Computed values

When the neutral Mo vacancy (V_Mo) in NbWMo (space group P3m1, No. 156) (calculated in a cell of 27 atoms) is calculated with r2SCAN meta-GGA, the density of states N(E) averaged over approximately EF ± 0.4 eV is 0.612 states/eV per atom.
When BaCaMoWO8 (space group I-4, No. 82) is calculated with PBEsol0 (remark: doubtful: it includes the strain energy of another functional's geometry), the mixing enthalpy with respect to I-4 BaCaW2O8 and I-4 BaCaMo2O8 is -1.501 meV/atom.
We ran LAK on a BiSb(11-20) slab (space group R3m, No. 160) (film 8.9 angstroms in thickness) and found that its computed direct band gap is 0.386 eV.
We ran r2SCAN meta-GGA on a hexagonal NiSe(10-10) slab (space group P63/mmc, No. 194) (film 6.3 angstroms in thickness) (remark: doubtful) and found that its density of states N(E) averaged over approximately EF ± 0.2 eV is 0.617 states/eV per atom.